DFT results

| compound | space group | case | functional | remark | result | experiment |
|---|---|---|---|---|---|---|
| triclinic Ir4Pt4Cu3Ni3 | #1 | - | HISS | doubtful: it includes the strain energy of another functional's geometry | energy of mixing from Ir2Pt2Cu3 and Ir2Pt2Ni3 in the C2/m structure 181.1 meV/atom | - |
| Hf3ZrC2N2 | R3m | - | r2SCAN+SOC | - | density of states within about 0.2 eV of the Fermi level 0.222 states/eV per atom | - |
| trigonal TlCdSbBr6 | #149 | (11-20) facet, 10.7-Å-thick slab | HISS | - | electron affinity 3.5 eV | - |
| tetragonal NbV4Pt5 | #123 | iron-for-platinum substitution (Fe_{Pt}) (site 3 of 3), dopant: Fe, 10% | mBEEF | - | density of states within about 0.4 eV of the Fermi level 0.785 states/eV per atom | - |
| tetragonal AgTaO3 | - | (1 0 1) facet, 6.4-Å-thick slab | DFT (r2SCAN) | - | ionization potential 6.4 eV | - |
| orthorhombic SiTe | #36 | - | HSE06+D3(BJ) | - | theoretical band gap 1.1 eV | SiTe (amorphous): optical gap = 1.24 eV (mobility edge to mobility edge transition, pump-probe reflectivity) |
| triclinic KTiPSe5 | #2 | neutral phosphorus-on-selenium antisite defect (P_{Se}) (site 4 of 4), supercell size: 32 atoms | DFT (r2SCAN) | - | net spin moment of the cell 1 μB; largest spin moment on one atom 0.327 μB | - |
| monoclinic Co4Ag4CuRu3 | #8 | - | DFT (r2SCAN) | - | mean distance from Cu to its 11 nearest neighbours 2.692 Å; mean distance from Ru to its 11 nearest neighbours 2.723 Å | - |
| trigonal Cu2FeAlO4 | #164 | (10-10) facet, 7.3-Å-thick slab | r2SCAN+rVV10 | - | electron affinity 4.9 eV | - |
| tetragonal WMoGeSi3 | #99 | neutral molybdenum-on-tungsten antisite defect (Mo_{W}), supercell size: 24 atoms, reference: pure elements | DFT (LDA) | doubtful: it includes the strain energy of another functional's geometry | formation energy -0.5 eV | - |
| SrAl2H2 | - | (11-20) film, thickness ~14 Å, Cl replacing the outermost H atoms | hybrid DFT (HSE06) | - | work function 4.3 eV | - |
| CsBH4 | - | (001) film, around 14 Å in thickness, indices relative to the ordered structure's axes | DFT (PBEsol) | - | ionization potential 6.4 eV | - |
| RbK3Na2As2 | P3m1 | (11-20) surface, 8.0 Å film | hybrid DFT (HSE06) | - | theoretical band gap 0.3 eV | - |
| monoclinic La8Bi2As3PTe2 | #12 | - | DFT (r2SCAN) | - | density of states within about 0.4 eV of the Fermi level 0.332 states/eV per atom; energy of mixing from La4BiAs2Te and La4BiP2Te in the P2/m structure 0.425 meV/atom | - |
| In5N2P3 | Cm | (010) surface, 5.8 Å film | DFT (r2SCAN) | - | mean distance to the nearest neighbour 2.242 Å; distance between the film's outermost nuclei 4.641 Å; shortest distance between two atoms 2.071 Å | - |
| rhombohedral Ru6NiAl7 | #148 | silicon-for-aluminum substitution (Si_{Al}) (next to 1 Ni and 7 Ru), 1 of 14 replaced | DFT (r2SCAN) | - | lattice constant a 11.09 Å; lattice constant c 5.121 Å; mean distance from the doped site to its 8 nearest neighbours 2.516 Å; change in volume per atom -0.658 % | - |